| formula | system | method | remark | initial-state Mo 3d core-level shift relative to the average line inside the electrode [eV] |
|---|---|---|---|---|
| Mo(110)/a-Al2O3/Mo(110) | model's only Mo atom bonded to eight Mo, two Al and one O in the electrode in a stack | PBEsol on r2SCAN geometries | atoms' shifts narrowly missed their lab check; one small model of the interface; the stack has a lower, rebuilt form | 0.01 |
| monoclinic HfO2(010) between Mo(110) electrodes | model's only Mo atom bonded to nine Mo, one Hf and one O in the electrode in a stack | PBEsol on r2SCAN geometries | atoms' shifts narrowly missed their lab check; one small model of the interface | 0.05 |